Computed values

DFT (r2SCAN) gives B diffusion along the Σ11 symmetric tilt grain boundary of fcc Cu with boundary plane (113) and tilt axis [1-10] (remark: this method missed its lab check) a relative energy of substitutional B, referenced to the most stable B state there of 0.99 eV and an energy penalty for interstitial occupancy by B relative to its most stable state there of 0.00 eV.

r2SCAN+rVV10 predicts that a loss peak (mostly the symmetric stretch of H bonded to Ru and Si) in the infrared difference spectrum (after less before, reacting groups only, field normal to the surface, 20 cm-1 line width) of the step SiH3* → SiH2* + H* (earlier: SiH4 dissociates at its bond to H) on adsorbate-free Ru(0001) (1.0 nm² surface cell) (remark: such values missed their lab check in r2SCAN+rVV10; other bonds also changed, which the equation doesn't show; the product may have lower forms) has a ν̃_harm of 1789 cm-1.

hybrid DFT (HSE06) gives a Ge dangling bond with three O back-bonds plus an added F atom near the interface between GeO₂ and Ge(110) (a-GeO₂ side of interface 2, d = 2.0 Å) (remark: one site in one model) a spin-only total magnetic moment of the supercell, charge state 0 of 0.00 μ_B, a shortest bond length of the F atom, to Ge, charge state 0 of 1.715 Å and an IAO charge of the F atom, charge state 0 of -0.52 e.

LAK on r2SCAN geometries gives Se-doped In₂O₃ (Ia-3, 6.25% of In sites substituted, 1.9×10²¹ cm⁻³) (neutral dopant in a periodic supercell, site coordinated by 6 O, undoped r2SCAN lattice parameters, site symmetry 1, without SOC) (remark: not checked against measurements; another form is close in energy, and other methods may prefer it) a Fermi energy measured from the bottom of the conduction band in the dopant-free host with as many added electrons and a uniform neutralizing background of 1.660 eV.

binary-encounter-Bethe (BEB) theory on Hartree-Fock orbitals with an ωB97M-V threshold predicts that gaseous PdO(OH) (name: hydroxooxopalladium) (remark: not checked against measurements; its ionization threshold is unsure) has a Maxwellian EII rate coefficient at kT_e = 2 eV of 1.2e-16 m³/s, a Maxwellian EII rate coefficient at kT_e = 3 eV of 1.1e-15 m³/s and a Maxwellian EII rate coefficient at kT_e = 5 eV of 7.8e-15 m³/s.

hybrid DFT (HSE06) gives a vacancy of Zn in zinc-blende ZnSe (space group F-43m) (in its lowest form at each charge) (remark: not checked against measurements) a double acceptor level (−/2−) above Ev of 0.68 eV, a pressure coefficient of ε(-1/-2) − EV of -11 meV/GPa and a pressure derivative of the (-1/-2) level depth below the conduction-band minimum of 83 meV/GPa.

DFT (r2SCAN) predicts that a Zn atom (neighbours O at 1.98, 2.00 and 2.01 Å; H at 1.63 Å; nearest metal Ga at 2.77 Å; 1.63 Å from the defect) at interstitial H (charge -1; as H on metal; nearest metals Zn at 1.6 Å, Ga at 1.8 Å, Ga at 2.9 Å, Zn at 3.1 Å and Zn at 3.2 Å) in amorphous Ga-Zn oxide (Ga:Zn = 2:1) (remark: not checked against measurements; a learned potential made the glass; usually not the lowest form at this charge; without the cell's charged background, about 0.2 eV higher per unit of positive charge; with the core hole its sign may differ) has an initial-state contribution to the Zn 1s binding energy shift from the average over Zn atoms in the defect-free film of 0.27 eV and an initial-state chemical shift of the Zn 1s XPS binding energy from the same atom's defect-free value of 0.51 eV.

r2SCAN+rVV10 predicts that the band of the bend of OH bonded to three La (mixed with the bend of OH bonded to Hf and two La; the 2nd highest in wavenumber of 4 such; 2 modes per cell) at the reacting site before the step O-H* + O-HfCl3* → (O)2HfCl2* + HCl (earlier: HfCl4 binds at O-H and loses Cl as HCl) on hydroxylated hexagonal La2O3(0001), with 10.0 OH per nm² (1.2 nm² cell) (remark: such values missed their lab check in r2SCAN+rVV10; one of several forms of this termination) has an ω_harm (intensity-weighted mean) of 619 cm-1 and a ν̃_harm with H replaced by ²H of 456 cm-1.

r2SCAN+rVV10 gives polar Pca2₁ ZrO₂ with cation-site La and anion-site Cl fractions of 6.25% and 3.12% respectively (stress-free, one Zr₃₀La₂O₆₂Cl₂ SQS, monodomain, 1 = long axis, 3 = polarization direction with fluorite as the nonpolar reference) (remark: not checked against measurements) a d33 of -3.9 pm/V, a d31 of -2.9 pm/V, a d32 of -3.2 pm/V, a d15 of -3.1 pm/V, a d24 of 8.2 pm/V and an effective d33,f of a film clamped by its substrate, along c of -5.86 pm/V.

ωB97M-V//ωB97X-D3(BJ) gives the reactant complex of the gas-phase abstraction Al(C2H5)3 + O → Al(CH3CH)(C2H5)2 + OH (triplet) (remark: not checked against measurements) an enthalpy at 298 K with respect to the infinitely separated reactants of -196.2 kJ mol⁻¹.

r2SCAN+rVV10 gives the etch step (*Ge)(*Si)GeF2 + H(g) → (*Si)GeHF2 + *Ge• (H• breaking the Ge-Ge back bond; once the site has reacted with 1 F2) on (100) surface of Si₀.₅Ge₀.₅ in the 2×1 reconstruction with one F at each end of every dimer (at a site with one Ge that starts bonded to F at 1.72, F at 1.78, Si at 2.40 and Ge at 2.43 Å, whose 2.43 Å bond breaks, 1.22 nm² cell) (remark: this method missed its lab check on barriers; for an etchant aimed at that atom, though a free one may go elsewhere; no saddle was found; one random arrangement of the alloy; semilocal DFT tends to lower or remove radicals' barriers) an Ea from the start of the path of 0.00 eV.

hybrid DFT (HSE06) predicts that tetragonal (P42/nmc) Hf0.5Zr0.5O2 with Al on 12.5% of the cation sites and Mo on 6.25% of the cation sites (stress-free, one quasi-random Hf13Zr13Al4Mo2O64 cell) (remark: not checked against measurements; the tetragonal cell is distorted, and is tetragonal only on average) has a calculated bandgap energy (counting any defect levels) of 3.70 eV.

r2SCAN+rVV10 gives perovskite BaZrO3 with 1 W for Zr and 1 Ba vacancy in 8 formula units (lowest arrangement found, stress-free, space group R3m) (remark: not checked against measurements) an average bond length dav of Ba of 2.921 Å, a length of the shortest bond to any barium atom of 2.772 Å, an effective coordination number of Ba of 11.8, a largest Ba displacement magnitude u_max from ideal positions of 0.10 Å, an average bond length dav of Zr of 2.093 Å and a length of the shortest bond to any zirconium atom of 2.056 Å.

DFT (r2SCAN) predicts that an O atom (bonded to 3 In and 1 Zn; 2.57 Å from the defect) at an O vacancy with one H 3.7 Å away (charge +1; as H on metal; the missing O was bonded to 3 In and 1 Zn; the metals nearest to the vacant site are Zn at 1.6 Å, In at 2.1 Å, In at 2.6 Å, Zn at 3.0 Å and In at 3.0 Å) in amorphous multicomponent oxide with In, Ga and Zn cations in a mole ratio of 5:1:3 (remark: such values missed their lab check; a learned potential made the glass) has a C_Q(¹⁷O) of 2.38 MHz and an asymmetry parameter of the nuclear quadrupole interaction of 0.12.

PBEsol on HSE06 geometries predicts that Cr_Ge in rutile GeO₂ (charge 0, spin 1, about D2h symmetry, nucleus: O with 2 Ge at 1.87 to 1.91 Å and 1 Cr at 1.89 Å, 1.89 Å from the atom with the most spin, mean of 4 alike) has an a_iso(¹⁷O) of 2.45 MHz, an anisotropic part b of the ¹⁷O hyperfine interaction (A∥ = a_iso + 2b) of 1.44 MHz, an e²qQ/h for ¹⁷O of 5.85 MHz and a N↑ − N↓ in the atom's Voronoi cell of 0.020 electrons.

r2SCAN+rVV10 gives initially bare 4H-SiC(11-20), after adsorbing 14.9 S per nm² (1.07 nm² cell) (remark: a rebuilt layer, which a real surface needn't reach; this method missed its lab check on level shifts) an energy of the highest occupied electronic state in the slab's upper half, with the vacuum level at zero of -5.67 eV and a vacuum-referenced CBM projected on the upper half of the slab of -5.00 eV.

LAK on r2SCAN geometries gives MgZnO₂(Pmc21):F_O 3.12%, 1.3×10²¹ cm⁻³ (ordered alloy, periodic array of neutral dopants, site beside 2 Mg and 2 Zn, at the undoped r2SCAN lattice, site symmetry m, no spin-orbit coupling) (remark: the same calculation in HSE06 missed its lab check; another form is close in energy, and other methods may prefer it) a calculated band gap change of the undoped host at the same electron concentration in a jellium background of -0.011 eV, an absorption-edge upshift ΔE (undoped host + jellium, same electron concentration n) of 1.085 eV, an optical effective mass m*_opt of the dopant-free host with as many extra electrons and a uniform neutralizing background of 0.504 mₑ and a bare plasma frequency ωp of the dopant-free host with equally many electrons in jellium of 1.90 eV.

DFT (r2SCAN) gives Co at the coincidence boundary between Ir (111) and TiN (001) (one solute per 1.02 nm² of interface, lattice-matched at 16:11 surface cells with a 4.3° twist, mismatch strain of 3.6% and 0.3% taken up by TiN) (remark: this method missed its lab check; an idealized interface, with no sites tried inside the TiN) a solute-induced change in the work of separation per solute atom in the Rice-Wang model, solute on the TiN side after fracture (negative = embrittling) of 2.56 eV and a shift in the work of separation per unit interface area due to segregation, for cleavage leaving the solute on TiN of 0.40 J/m².

DFT (PBEsol) gives the band of the C-C stretch of CH2 bonded to two C (mixed with the bend of CH bonded to two C and Ru; one mode per cell) at the reacting site after the step Ru(chd)(CO)3 → Ru(chd)(CO)2* + CO (chd = 1,3-cyclohexadiene) on (101) surface of α-cristobalite SiO₂ with 4.9 Q³ silanols/nm² (1.6 nm² surface cell) (remark: the product may have lower forms) a d_avg of the bonds involved in the stretching mode of 1.524 Å.

r2SCAN+rVV10 on rev-vdW-DF2 geometries predicts that an ordered monolayer of the sulfonic acid C12H26O3S (R-SO3H → RSO3* + H*, R = dodecyl, H* on a surface anion) on bare rutile SnO2(110) (2.33 molecules per nm², 1 per cell) (remark: this kind of calculation missed its lab check; sensitive to the slab's thickness; such changes were mostly too negative) has a vacuum level shift ΔE_vac on coating, excluding band bending of -1.26 eV.

r2SCAN+rVV10//rev-vdW-DF2 predicts that the reaction cyclo[C(O)CHCH2CHCHCHCHCH]* → cyclo[CCHCH2CHCHCHCHCH]* + O* on Rh(100) (remark: not checked against measurements) has a ΔE of reaction with adsorbates at infinite separation of 0.40 eV.

HSE06 at r2SCAN's lattice predicts that Si on Ga's site next to a vacancy of As in CuAu-I ordered InGaAs2 (space group P-4m2) (In and Ga in alternate (001) planes (the real alloy is mostly random), charge 0, Cs symmetry, local vibrational mode: the 3rd highest of 3) (remark: may lie within the host's longitudinal optical band) has a harmonic wavenumber for a supercell of 64 lattice sites with single-k-point sampling of 286 cm-1.

DFT (r2SCAN) predicts that an O atom (bonded to 2 Ga and 1 Zn; 3.02 Å from the defect) at an O vacancy (charge 0; the missing O was bonded to 1 Ga and 3 Zn; nearest metals Zn at 1.2 Å, Ga at 1.4 Å, Zn at 3.0 Å, Zn at 3.2 Å and Ga at 3.2 Å) in amorphous multicomponent oxide with In, Ga and Zn cations in a mole ratio of 1:3:2 (remark: such values missed their lab check; a learned potential made the glass; includes a lasting rearrangement of the glass) has a C_Q(¹⁷O) of 4.08 MHz and an asymmetry parameter of the nuclear quadrupole interaction of 0.65.

rev-vdW-DF2 gives SiH2Cl2 adsorbed on Si-terminated IrSi(011) (axes b < a < c) precovered with 19.1 Ir per nm² (1.57 nm² cell) (remark: this method missed its lab check on clean surfaces; the surface itself rearranges; it may split as it lands) an adsorption energy E_ads (negative = bound) of -0.74 eV.